[PET-OMat-S (machine-learned potential)] tetragonal CaMgGa2Al (I-4m2): volume per atom = 21 Å³/atom